First-principles data

[r2SCAN] Chevrel-phase Mo3Te4, substitutional Cr on the Mo site, substituted fraction x = 1/12: lattice constant a = 10.30 Å, lattice constant c = 11.84 Å, mean distance from the doped site to its 9 nearest neighbours = 2.681 Å, change in volume per atom = -1.025 %
[r2SCAN] GaNi2Y [R-3m]: lattice constant a = 4.107 Å, lattice constant c = 13.59 Å, density = 6.925 g/cm³, mean distance to the nearest neighbour = 2.489 Å, shortest distance between two atoms = 2.413 Å
[r2SCAN] VHf2C3 [P-3m1], substitutional Ge on the C site (next to 3 Hf and 3 V), substituted fraction x = 1/12: lattice constant a = 3.261 Å, lattice constant c = 7.693 Å, change in volume per atom = 5.084 %
[r2SCAN] Cu2Au5 [C2/c]: lattice constant a = 12.82 Å, lattice constant b = 4.771 Å, lattice constant c = 7.332 Å, density = 16.50 g/cm³, mean distance to the nearest neighbour = 2.712 Å, β of the conventional cell = 93.86 °
[r2SCAN] V3Nb2Ta2C7 [R-3m], substitutional Pb on the vanadium site (site 2 of 2), x_Pb = 11.1%: lattice constant a = 3.113 Å, lattice constant c = 52.92 Å, mean distance from the doped site to its 6 nearest neighbours = 2.305 Å, change in volume per atom = 3.162 %
[r2SCAN] Ga4P3As [P2221]: lattice constant a = 5.506 Å, lattice constant b = 11.01 Å, lattice constant c = 5.501 Å
[r2SCAN] Mg6IrPd2 [P-3m1]: lattice constant a = 4.558 Å, lattice constant c = 8.568 Å
[PBEsol] cubic perovskite NbBaO3 [Pm-3m], substitutional Yb on the Ba site, substituted fraction x = 1/8: lattice constant a = 4.064 Å, change in volume per atom = -0.634 %
[r2SCAN] La4PdPS2 [P2/m]: lattice constant a = 7.329 Å, lattice constant b = 4.207 Å, lattice constant c = 7.354 Å, density = 5.856 g/cm³, mean distance to the nearest neighbour = 2.975 Å, β of the conventional cell = 108.7 °
[HSE06] MgFr2S2 [Ibam]: lattice constant a = 7.583 Å, lattice constant b = 14.17 Å, lattice constant c = 6.588 Å
[r2SCAN] NbO [Pm-3m], substitutional P on the O site, x_P = 8.33%: lattice constant a = 4.281 Å, mean distance from the doped site to its 4 nearest neighbours = 2.309 Å, change in volume per atom = 4.529 %
[r2SCAN] SnSr2O4 [Cmce], substitutional Pd on the Sn site, substituted fraction x = 1/4: lattice constant a = 5.677 Å, lattice constant b = 12.52 Å, lattice constant c = 5.753 Å, mean distance from the doped site to its 6 nearest neighbours = 2.008 Å, change in volume per atom = -1.793 %
[r2SCAN] AlAgSiS4 [I-4], substitutional Ni on the Al site, substituted fraction x = 1/5: lattice constant a = 5.703 Å, lattice constant c = 9.427 Å, mean distance from the doped site to its 4 nearest neighbours = 2.220 Å, change in volume per atom = -0.617 %
[r2SCAN] Hf6CuGa2 [P-62m], Si substituting for Ga, 1 in 6: lattice constant a = 7.674 Å, lattice constant c = 3.400 Å, mean distance from the doped site to its 9 nearest neighbours = 2.836 Å, change in volume per atom = -0.557 %
[r2SCAN] VMgF6 [R-3], substitutional Cl on the F site, substituted fraction x = 1/24: lattice constant a = 5.160 Å, lattice constant c = 13.47 Å, mean distance from the doped site to its 2 nearest neighbours = 2.315 Å, change in volume per atom = 3.688 %
[HSE06] VHfO4 [C2/m], substitutional Sc on the vanadium site, substituted fraction x = 1/6: lattice constant a = 12.69 Å, lattice constant b = 3.860 Å, lattice constant c = 6.732 Å, mean distance from the doped site to its nearest neighbour = 1.896 Å, change in volume per atom = 1.564 %